| Compound | Space group | System | Method | Remark | Result |
|---|---|---|---|---|---|
| bare wurtzite ZnO(10-10) | - | C atom (in C5HF6O2; bonded to 3 F and C; one of 2 alike) of reacted hexafluoroacetylacetone (enol) (split into C5HF6O2 (on Zn) and H (on O)), coverage 0.75 per nm² | PBEsol ΔSCF on r2SCAN+rVV10 geometries | not checked against measurements; other products may be lower | core-level C 1s binding-energy shift (relative to C bonded to 3 F and C in gaseous Hhfac, a mean over 2 such atoms) -1.57 eV |
| amorphous InGaZnO4 surface carrying 6.9 × 10¹⁴ OH/cm² | - | band of the bend of OH bonded to Ga and In (the higher in wavenumber of 2 such; one mode per cell) at the reacting site after the step O-ZrCl3* + H2O → O-ZrCl2(OH)* + HCl (earlier: ZrCl4 binds at O-H and loses Cl as HCl), 1.2 nm² surface cell | rev-vdW-DF2 | such values missed their lab check in r2SCAN+rVV10; one small patch, and a learned potential made the glass; other bonds also changed, which the equation doesn't show; the product may have lower forms | harmonic wavenumber 1090 cm-1 |
| reaction Ti(N(CH3)2)3(Cp)* → Ti(CH3NCH2)(N(CH3)2)2(Cp)* + H* on Si-terminated C54-TiSi2(111) precovered with 8.8 Cl per nm² | - | supercell area of 1.82 nm² | harmonic transition-state theory on RPBE//rev-vdW-DF2 | the surface itself rearranges; counts from the reactant's rearranged layer; may include a further rebuilding of the surface; any barrier to entering the layer is left out; only an estimate, as no saddle converged; may be too fast, as any rise to the separated fragments isn't counted | log10 of the reaction probability per collision from the gas (300 °C, if the layer doesn't block it) -18.6 |
| wurtzite Al0.67Sc0.33N(0001) thin-film capacitor with its top and bottom Ir(111) electrodes shorted together | - | 8 cation planes thick, ordered alloy with zigzag chains of the rarer cation, fcc Ir strained to fit the film, abrupt single-domain model, polarized from bottom to top, with one N vacancy in the outermost layer at the top interface, one per 55 Å², neutral cell | RPBE on r2SCAN+rVV10 geometries | not checked against measurements | vacancy formation energy (relative to N2 at 0 K, uncorrected) 1.62 eV |
| Pca2₁ ZrO2 with 6.25% In on cation sites, compensated by vacancies on 1.56% of O sites | - | (111) film, ε_xx = ε_yy = -2%, single SQS cell (Zr30In2O63), lowest unconstrained switching pathway found, 32 f.u. switched | HSE06 on r2SCAN+rVV10 geometries | not checked against measurements | switching barrier 15.6 meV per formula unit |
| amorphous gallium-zinc oxide (1:2 Ga:Zn) | - | Zn atom (bonded to 4 O; 3.54 Å from the defect) at an O vacancy with one H 2.4 Å away (charge -1; as H on metal; the missing O was bonded to 1 Ga and 3 Zn; the metals nearest to the vacant site are Zn at 1.6 Å, Ga at 1.8 Å, Zn at 2.0 Å, Zn at 2.5 Å and Zn at 3.5 Å) | HSE06 on r2SCAN geometries | such values missed their lab check; a learned potential made the glass; metals trap two of the electrons, and in HSE06 such forms are almost never as stable as charge +1 | quadrupole coupling C_Q of ⁶⁷Zn -21.4 MHz |
| beta-Si3N4 (0001) (clean surface) | - | C atom (in C8H21N2Si; bonded to 2 H, C and N; one of 4 alike) of reacted SiH2(NEt2)2 (split into C8H21N2Si (on N and Si) and H (on Si)), coverage 0.67 × 10¹⁴ cm⁻² | r2SCAN ΔSCF on r2SCAN+rVV10 geometries | not checked against measurements; the surface is metastable, as it has a lower form; other products may be lower | core-level C 1s binding-energy shift (relative to C bonded to 2 H, N and C in gaseous SiH2(NEt2)2) 0.62 eV; initial-state part of the C 1s shift (relative to C bonded to 2 H, N and C in gaseous SiH2(NEt2)2) 1.89 eV; final-state (screening) part of the C 1s shift (relative to C bonded to 2 H, N and C in gaseous SiH2(NEt2)2) -1.27 eV |
| AlH(CH3)2* → Al(CH3)2* + H* on Cl-precovered, Al-terminated Al3Ti(110) (10.0 Cl/nm²) | - | supercell area of 1.4 nm² | optB88-vdW//rev-vdW-DF2 | this method puts whole depositions too far uphill; the surface itself rearranges; an adsorbed state may be short-lived; the layer rearranges into a lower form than its reference; the layer has a lower arrangement that the search missed; may include a further rebuilding of the surface | reaction energy (each species adsorbed separately) -0.39 eV |
| Cl/Si0.5Ge0.5(100)-(2×1) at a coverage of one Cl on each dimer atom | - | etch step (*Si)GeCl3 → *SiCl + GeCl2(g) (GeCl2 leaving; once the site has reacted with 2 Cl2), at the Ge that starts bonded to Cl at 2.18, Cl at 2.18, Cl at 2.20, Cl at 2.77 and Si at 2.53 Å, whose 2.18 Å bond breaks, whose 2.53 Å bond breaks, 1.22 nm² cell | rev-vdW-DF2//r2SCAN+rVV10 | r2SCAN+rVV10 missed its lab check on barriers; a lower path may exist; includes the strain of a crowded layer; may include the relief of strain in an etched pit; one random arrangement of the alloy; other bonds change too | reverse barrier (from the adsorbed products) 1.08 eV |
| H interstitial in 3:1:2 (In:Hf:Zn) amorphous In-Hf-Zn oxide | - | 145-atom supercell, sample 4, E_F at the CBM, referenced to ½H2 | HISS | a learned potential made the glass; the activation energy is too high, to judge by measurements on In-Ga-Zn oxides | lowest formation energy plus long-range migration barrier (charge +1) 0.78 eV |
| gaseous Mn(SiH3)(CO)4⁺ | - | rearranged, cation of: tetracarbonyl(silyl)manganese | ωB97M-V//ωB97X-D3(BJ) | - | ground-state spin multiplicity 2 |
| gas-phase dissociation MnCp(CO)2(NH3) → MnCp(CO)2 + NH3 | - | - | B2GP-PLYP-D3(BJ)//ωB97X-D3(BJ) | not checked against measurements; the double hybrid and the other functionals disagree; a ground state's spin is unsure; spin-contaminated | bond dissociation energy at 0 K 1.81 eV |
| amorphous indium-zinc oxide (1:2 In:Zn) | - | Zn atom (neighbours O at 1.94, 1.99 and 2.01 Å; H at 1.68 Å; nearest metal Zn at 2.94 Å; 1.68 Å from the defect) at an O vacancy holding two H (charge +2; as one H on metal and a hydroxyl; the missing O was bonded to 2 In and 2 Zn; nearest metals Zn at 1.9 Å, In at 2.4 Å, Zn at 2.7 Å, In at 2.7 Å and Zn at 3.1 Å) | LAK on r2SCAN geometries | such values missed their lab check; a learned potential made the glass | quadrupole coupling C_Q of ⁶⁷Zn -15.7 MHz; field-gradient asymmetry η 0.69 |
| tetragonal (P4mm) KNbO3(001) sandwiched between short-circuited Fe(001) electrodes | - | 17 cation layers, NbO2-terminated, bcc Fe strained to match the film, abrupt interfaces, single domain | RPBE on r2SCAN+rVV10 geometries | not checked against measurements; sensitive to the k-mesh; carriers spilled into the film in r2SCAN+rVV10, so barriers and fields reflect a pinned band edge, not the interface | out-of-plane electric field in the film (negative if it opposes the polarization) -2.1 MV/cm |
| 4-atom Pd cluster on a free-standing MoS2 monolayer with 1/16 of the top-layer S atoms removed | - | most stable structure located, not reacted with the substrate | r2SCAN+rVV10 in VASP | this method missed its lab check; the flat form isn't level | binding energy per atom against free atoms (positive if bound) 3.35 eV |
| InAlP2 | P-4m2 | Be on In's site | HSE06 + a hydrogenic model with r2SCAN's band mass | not checked against measurements | transition level above valence band (0/-1) 0.06 eV; transition level below conduction band (0/-1) 2.21 eV |
| aqueous-phase hydrolysis of the Zr-O linkage by H3O⁺ in the Zr(OH)3-OZr(OH)3 cluster representing ZrO2 | - | 4 more waters included explicitly, 1 mol dm⁻³ etchant, proceeds by hydrolysis | ωB97M-V/C-PCM//B3LYP-D4 | this method missed its lab check; the change with temperature is unreliable; the metal has fewer neighbors than in many solids, so may react far more easily than its film; the metal may hold too few waters; ωB97M-V's barriers on metals are below measured ones; forms with a further bridge, which can be much lower, were left out | log10 of the Eyring rate per bond in s⁻¹ (80 °C, 1 mol/L of etchant) 3.2; log10 of the Eyring rate per bond in s⁻¹ (160 °C, 1 mol/L of etchant) 4.9 |
| amorphous multicomponent oxide with In, Ga and Zn cations in a mole ratio of 1:4:1 | - | metal atom (of those within 4 Å) whose 1s level changes most at interstitial H (charge +1) | HSE06 ΔSCF on r2SCAN geometries | not checked against measurements; a learned potential made the glass; without the cell's charged background, about 0.2 eV higher per unit of positive charge; some sites include a lasting rearrangement of the glass | core-level Ga 2p binding-energy shift (relative to its element's mean in the defect-free film, mean over 24 sites where that is Ga) 0.28 eV; core-level Ga 2p binding-energy shift (relative to its element's mean in the defect-free film, lowest of 24 sites where that is Ga) -0.27 eV; core-level Ga 2p binding-energy shift (relative to its element's mean in the defect-free film, highest of 24 sites where that is Ga) 0.65 eV; core-level Ga 2p binding-energy shift (relative to its element's mean in the defect-free film, mean over the 15 sites where it's bonded to 4 O) 0.34 eV; core-level Ga 2p binding-energy shift (relative to its element's mean in the defect-free film, mean over the 9 sites where it's bonded to 5 O) 0.18 eV; core-level Zn 2p binding-energy shift (relative to its element's mean in the defect-free film, mean over 5 sites where that is Zn) 0.40 eV |
| the gas-phase ligand exchange WOF4 + SiCl4 → WOClF3 + SiCl3F | - | - | transition-state theory with Eckart tunneling on PBE0-D3(BJ)//ωB97X-D3(BJ) | not checked against measurements; part of the path wasn't followed, so the barrier may be higher | log10 of the rate constant in cm³ molecule⁻¹ s⁻¹ (100 °C, high-pressure limit) -25.6; log10 of the rate constant in cm³ molecule⁻¹ s⁻¹ (200 °C, high-pressure limit) -23.3; log10 of the rate constant in cm³ molecule⁻¹ s⁻¹ (300 °C, high-pressure limit) -21.8; log10 of the rate constant in cm³ molecule⁻¹ s⁻¹ (400 °C, high-pressure limit) -20.7 |
| bare W(110) slab | - | Cl atom (in ClOW; bonded to W, and to W of the surface) of reacted WOCl4 (split into ClOW (on W) and 3 × Cl (on W)), coverage 0.88 × 10¹⁴ cm⁻² | RPBE ΔSCF on r2SCAN+rVV10 geometries | its lab check passed, but had no case like this; other products may be lower | core-level Cl 2p3/2 binding energy (from the Fermi level, calibrated to one measured line) 199.04 eV |
| 4H-SiC(0001) slab whose top Si atoms each carry one OH | - | ordered monolayer of the aminosilane C11H19NSi (O-H* + R-SiMe2(NMe2) → O-SiMe2R* + HNMe2, R = benzyl), grafting density 2.44 molecules/nm², 1 per simulation cell | rev-vdW-DF2 | not checked against measurements; on the hexagonally stacked one of this polytype's two terraces | reaction energy per molecule (from the uncoated surface and the gas, negative if favourable) -0.37 eV; reaction energy per area (from the uncoated surface and the gas, negative if favourable) -0.9 eV/nm² |
| one nickel atom incorporated on the aluminum sublattice in the outermost plane of the aluminum-terminated (100) face of NiAl | - | - | BEEF-vdW on rescaled rev-vdW-DF2 geometries | the same calculation in rev-vdW-DF2 missed its lab check on pure metals; the clean slab may be magnetic | substitution energy (Ni taken from ferromagnetic solid Ni, Al returned to solid Al) 0.12 eV |
| hydroxylated α-cristobalite SiO2(101) (single silanols, 4.9 OH/nm²) | - | In atom (bonded to 3 I, and to O of the surface) of intact adsorbed InI3, coverage 0.61 × 10¹⁴ cm⁻² | PBEsol ΔSCF on r2SCAN+rVV10 geometries | not checked against measurements | core-level In 3d5/2 binding-energy shift (relative to In bonded to 3 I in gaseous InI3) -1.07 eV |
| IrCl(CO)3 adsorbed on Al/Ir-terminated IrAl(110) precovered with 3.9 Al per nm² | - | 1.02 nm² cell | optB88-vdW//rev-vdW-DF2 | the same calculation in rev-vdW-DF2 missed its lab check on clean surfaces; an adsorbed state may be short-lived; it may split as it lands | adsorption energy (negative if bound) -3.00 eV |
| amorphous gallium-zinc oxide (2:1 Ga:Zn) | - | O atom (bonded to 2 Ga and 2 Zn at 1.96 to 2.09 Å), quenched structure 4, no defects | HSE06 on r2SCAN geometries | such values missed their lab check; a learned potential made the glass | quadrupole coupling C_Q of ¹⁷O 2.01 MHz |
| layered hexagonal (held flat) Al0.75Sc0.25N with Zn on 2.08% of the cation sites and Hf on 2.08% of the cation sites | - | stress-free, one quasi-random Al34Sc12HfZnN48 cell | r2SCAN+rVV10 | - | effective coordination number of Hf 4.9; mean bond length of Hf 2.077 Å; effective coordination number of N 4.5; mean bond length of N 2.000 Å |
| MgZn3Se4 | P-43m | Zr_Zn center, atomically ordered alloy | HSE06 hybrid DFT | - | zero phonon line (hole capture at charge +1) 1.41 eV; relaxation energy (hole capture at charge +1) 0.37 eV; mean phonon energy (hole capture at charge +1) 26 meV; lower bound on the Huang Rhys factor (hole capture at charge +1) 14.1; classical barrier to nonradiative capture (hole capture at charge +1) 0.72 eV; emission peak if radiative (hole capture at charge +1) 1.03 eV |
| solid Eu(C4H14NSi2)3(thf)2 (C4H14NSi2 has SMILES C[SiH](C)[N-][SiH](C)C) | - | molecular crystal in the P21/c structure, primitive cell of 4 formula units | r2SCAN-D4//rev-vdW-DF2 | the same calculation in rev-vdW-DF2 missed its lab check on differences between like compounds | static sublimation energy (no vibrations) 149.1 kJ/mol; sublimation enthalpy at 298 K (estimated as the static energy minus 2RT) 144.1 kJ/mol; D4 dispersion part of the static sublimation energy 107.4 kJ/mol |
| Ir in place of one Si atom in the top plane of the Si/Ti-terminated Ti5Si3(0001) surface | - | - | RPBE on rescaled rev-vdW-DF2 geometries | the same calculation in rev-vdW-DF2 missed its lab check on pure metals | substitution energy (Ir taken from solid Ir, Si returned to solid Si) 0.45 eV |
| adsorbate-free (111) surface of CoSi2 with Si/Co/Si as its top three atomic layers | - | O atom (in O3Ru; bonded to Ru, and to Si of the surface; O-Ru 2.01 Å, O-surface Si 1.62 Å) of reacted RuO4 (split into O3Ru (on Co and Si) and O (on Co and Si)), coverage 0.91 × 10¹⁴ cm⁻² | RPBE ΔSCF on r2SCAN+rVV10 geometries | its lab check passed, but had no case like this; other products may be lower | core-level O 1s binding energy (from the Fermi level, calibrated to one measured line) 529.35 eV |
| reaction Ru(dmpd)2* + O* → Ru(dmpd)* + CH3C(CH2)CHC(CH2)(CH3)O* on Ru(10-15) precovered with 5.9 O per nm² | - | 1.69 nm² cell, dmpd: 2,4-dimethylpentadienyl | rev-vdW-DF2 | the layer rearranges into a higher form than its reference, and a lower one may exist; the search may have missed a lower arrangement of the layer; DFT didn't follow the whole path | Ru-C distance in the transition state (breaking bond) 2.45 Å; C-O distance in the transition state (forming bond) 3.75 Å; magnitude of the transition state's imaginary frequency (rigid slab) 86 cm-1; net Bader charge on the adsorbate in the transition state -0.89 e; zero-point correction to the forward barrier 0.02 eV |
| free-standing (101) slab of tetragonal (P42/nmc) ZrO2 with 6 cation layers | - | indices referred to a 3.6 × 3.6 × 5.2 Å cell, clean surfaces, 1 Ca substituting for Zr and 1 O vacancy per 45 Å² surface cell, dopants in the second cation layer from the surface | PBEsol on r2SCAN+rVV10 geometries | the same calculation in r2SCAN+rVV10 missed its lab check; the doped film is only metastable with the dopants in the middle; includes a rearrangement of a face with the dopants in the middle | segregation energy from the film's middle (negative if favorable) -0.796 eV per Ca |